First-principles data

Ti₂AgLi₃Cs₄Te₈ in C2 ((001) in-plane biaxial strain of +1%) was studied in r²SCAN, where its computed electronic band gap equals 1.57 eV.
the magnesium lead tin sulfide Mg₂Pb₃SnS₆ in P3m1 was studied in HSE (remark: doubtful), where its computed electronic band gap equals 0.28 eV.
YHg₂Ga₂ intermetallic in I4/mmm was studied in r²SCAN, where its computed electronic band gap equals 0.00 eV.
Within OFR2, the calcium titanium oxide CaTi₂O₄ in Cmcm ((001) in-plane biaxial strain of +1%) is found to have a computed electronic band gap of 0.00 eV.